DFT results

We ran rev-vdW-DF2 on SiBrCl adsorbed on Si-terminated Mo5Si3(110) and found that its total net Bader charge summed over the adsorbate atoms is -0.27 e, its adsorption-induced work function shift Δφ for a surface area of 1.01 nm² per adsorbate is 0.50 eV and its ω_max of the adsorbate (harmonic) is 492 cm⁻¹.
When an O atom (bonded to 2 In and 2 Ga at 1.84 to 2.29 Å) in amorphous In-Ga-O with In:Ga = 1:2 (sample 3, generated by quenching, no defect introduced) is calculated with DFT (r2SCAN) (remark: such values missed their lab check; a learned potential made the glass), the C_Q(¹⁷O) is -3.54 MHz and the quadrupolar asymmetry is 0.69.
When a C–Cu defect pair (C_{O}–Cu_{i}) in alpha-quartz SiO2 (overall spin moment 1 μB when the defect charge is 0, 0 μB when it is -1, metastable arrangement when it is -1) is calculated with r2SCAN + one-dimensional multiphonon theory with HSE06 coupling (remark: depends on where the coupling is taken; such values missed their lab check badly, and real capture can be far faster), the direct MPE electron capture cross section at room temperature (initial charge 0) is 7.1e-17 cm².
When a Ge vacancy near the interface of pseudomorphic Si on Si0.75Ge0.25(001) (7.5 Å into the Si0.75Ge0.25 from interface 1, at a site bonded to 2 Ge + 2 Si) is calculated with hybrid DFT (HSE06) (remark: one site in one model; includes a wider rearrangement of the stack; this method missed its lab check), the vertical charge transition level above the Si0.75Ge0.25 VBM (charge +1 → 0) is 0.25 eV, the Franck-Condon relaxation energy in charge state 0 after the vertical transition from +1 is 0.16 eV, the vertical charge transition level above the Si0.75Ge0.25 VBM (charge 0 → +1) is -0.16 eV, the Franck-Condon relaxation energy in charge state +1 after the vertical transition from 0 is 0.25 eV and the configuration coordinate displacement ΔQ for the +1/0 transition is 6.2 amu^½ Å.
We ran LDA on r2SCAN+rVV10 geometries on a shorted capacitor of polar (Pca21) ZrO2 (111) between Ru(0001) electrodes (8 cation planes thick, hcp Ru strained to fit the film, abrupt single-domain model, polarization counted from cubic fluorite) (remark: not checked against measurements) and found that its electric field across the film thickness (negative when opposing the polarisation) is 1.1 MV/cm.
We ran harmonic transition-state theory on rev-vdW-DF2 on Ir(acac)(CO)2_ad → Ir(CH3C(O)CC(CH3)O)(CO)2_ad + H_ad on iridium (211) bearing 2.2 preadsorbed Si per nm² (1.82 nm² cell, acac: acetylacetonate) (remark: this method missed its lab check on clean surfaces' barriers; may be too fast, as any rise to the separated fragments isn't counted) and found that its lg(k_fwd/s⁻¹) at 200 °C is 8.8, its lg(k_fwd/s⁻¹) at 300 °C is 9.9, its lg(k_fwd/s⁻¹) at 400 °C is 10.7 and its log10 of the reactive sticking coefficient at 300 °C is 0.0.
When an In–S defect pair (In_{Hf}–S_{O}) in monoclinic HfO2 (most stable configuration of each charge state) is calculated with hybrid DFT (HSE06) (remark: not checked against measurements), the min eig(P_ij), elastic dipole tensor, q = -1, E_F − E_VBM = 0 (positive for expansion) is 2.6 eV, the intermediate principal value of the elastic dipole tensor (positive = expansive) for charge state -1, Fermi level at the VBM is 19.0 eV and the highest principal component of the elastic dipole tensor, P_max (charge state -1, Fermi level at the valence band maximum, positive for expansion of the host) is 23.2 eV.
When a Ge–Zr defect pair (Ge_{Al}–Zr_{Al}) in AlN (charge -1, spin 1/2, about Cs symmetry, nucleus: Zr with 4 N at 2.01 to 2.28 Å and 1 Ge at 2.60 Å, part of the defect and with the most spin) is calculated with DD-PBE0 on HSE06 geometries (remark: hardly checked against measurements for such a metal; the orbital term is left out, and may be large; the isotropic part lacks core polarization), the ⁹¹Zr dipolar hyperfine term T (A∥ = a_iso + 2T) is 13.6 MHz.
When HfO2, tetragonal, S.G. P42/nmc, cation sites 9.38% La and 9.38% V (cell and ions relaxed to zero stress, single Hf26La3V3O64 SQS cell) is calculated with DFT (LDA) (remark: not checked against measurements; the tetragonal cell is distorted, and is tetragonal only on average), the pseudocubic short-axis length is 5.057 angstrom, the second-longest pseudocubic lattice parameter is 5.092 angstrom and the longest pseudocubic lattice constant is 5.128 angstrom.
We ran B3LYP-D4/C-PCM with no outer waters on [Ce(C2F3O2)(H2O)8]2+ in water (tricapped trigonal prismatic, doublet, ligand bound by 1 carboxyl O; ligand, in any protonation state: trifluoroacetate) and found that its highest vibrational wavenumber in the harmonic approximation is 3837 cm⁻¹.
When a Ga atom (neighbours O at 1.77, 1.85, 1.89 and 1.94 Å; nearest metal Ga at 2.79 Å; 2.57 Å from the defect) at an O vacancy (charge +2; the missing O was bonded to 3 Ga; nearest metals Ga at 1.6 Å, Ga at 2.2 Å, Ga at 2.6 Å, Ga at 3.3 Å and Ga at 3.4 Å) in amorphous Ga-Zn-O with Ga:Zn = 5:1 is calculated with r2SCAN ΔSCF (remark: not checked against measurements; a learned potential made the glass; includes a lasting rearrangement of the glass; without the cell's charged background, about 0.2 eV higher per unit of positive charge), the Ga 2p core-level shift (CLS) from the mean Ga binding energy in the pristine film is 0.35 eV.
We ran r2SCAN on PBEsol geometries on a random distribution of S on the Mo sublattice of Mo (Im-3m, no. 229) (6.0 defects per 100 lattice sites) and found that its approx. Mo share of PDOS(E_F) is 98 % and its approx. S share of PDOS(E_F) is 2 %.